formula & space group & functional & remark & result & lab value \\
\hline
TaMoO & #14 & r²SCAN & - & energy of formation -1.42 eV/atom & - \\
BiBO$_{3}$ & #160 & HSE & - & theoretical band gap 4.40 eV & - \\
Mo$_{3}$O$_{5}$ & #14 & r²SCAN+U & - & density 6.50 g/cm³; energy above competing phases 49 meV/atom & - \\
Co$_{3}$ZrO$_{5}$ & #14 & r²SCAN+U+rVV10 & - & density 5.96 g/cm³; energy above competing phases 46 meV/atom & - \\
CoRu3 & R-3m & r²SCAN & the magnetic order is undecided & net moment 0.47 μB/atom & - \\
SrAgAl & C2/m & r²SCAN & - & density 4.84 g/cm³; energy above competing phases 10 meV/atom; cohesive energy 3.04 eV/atom; states at Fermi level 0.53 per eV per atom & - \\
TlAgSe & Pnma & r²SCAN & - & density 8.74 g/cm³; energy above competing phases -10 meV/atom; cohesive energy 2.81 eV/atom & density = 8.93 g/cm³ (TiNiSi type, X-ray diffraction) \\
Pt$_{2}$IrO$_{6}$ & #10 & r²SCAN & - & net moment 0.00 μB/atom & - \\